[HSE06 hybrid DFT] monoclinic HfO₂ (space group P2₁/c), tin–titanium complex (Sn_Hf–Ti_Hf), charge -1, spin 1/2, about C1 symmetry, nucleus: Ti with 7 O at 2.02 to 2.28 Å, part of the defect and with the most spin (remark: transition-metal guests' couplings missed their lab check; much of the isotropic part may be the PAW potential's error; the orbital term is left out, and may be large): smallest-magnitude principal value of the ⁴⁷Ti hyperfine tensor = 7.44 MHz, principal value of A(⁴⁷Ti) with the second-largest magnitude = 54.3 MHz, largest-magnitude principal value of the ⁴⁷Ti hyperfine tensor = 67.7 MHz, core-polarization contribution to the ⁴⁷Ti isotropic hyperfine coupling = 61.3 MHz
[HSE06 hybrid DFT] HfSiO4 (space group I41/amd), Al on Si's site next to Ti on Hf's site, charge +2, spin 3/2, about C1 symmetry, nucleus: Ti with 7 O at 1.93 to 2.30 Å, part of the defect, 4.64 Å from the atom with the most spin (remark: transition-metal guests' couplings missed their lab check; much of the isotropic part may be the PAW potential's error; the orbital term is left out, and may be large): smallest-magnitude principal value of the ⁴⁷Ti hyperfine tensor = 1.38 MHz, principal value of A(⁴⁷Ti) with the second-largest magnitude = 1.52 MHz, largest-magnitude principal value of the ⁴⁷Ti hyperfine tensor = 1.68 MHz, core-polarization contribution to the ⁴⁷Ti isotropic hyperfine coupling = -0.62 MHz
[HSE06 hybrid DFT] tetragonal SrTiO₃ (space group I4/mcm), chromium substituting for titanium (Cr_Ti), charge -1, spin 3/2, about C1 symmetry, nucleus: Ti with 6 O at 1.86 to 2.05 Å, 3.84 Å from the atom with the most spin, mean of 3 alike (remark: hardly checked against measurements for such a metal; some of the distortion may be the host's own; its structure isn't quite that of the measured centre): smallest-magnitude principal value of the ⁴⁷Ti hyperfine tensor = 0.87 MHz, principal value of A(⁴⁷Ti) with the second-largest magnitude = 0.94 MHz, largest-magnitude principal value of the ⁴⁷Ti hyperfine tensor = 0.96 MHz, core-polarization contribution to the ⁴⁷Ti isotropic hyperfine coupling = 0.18 MHz